DFT results

crystal; system; functional; remark; mean formation energy per adsorbate at 13.0 per nm², against H₂O(g) and H₂(g) [eV]
layer of adsorbed OH on the Al/Cu-terminated (001) facet of η2-CuAl (lattice axes ordered b < c < a); 1.23 nm² cell; RPBE//rev-vdW-DF2; "not checked against measurements; the surface itself rearranges; at best metastable in rev-vdW-DF2; may be far too high, as forms that rebuild the surface were set aside"; -0.76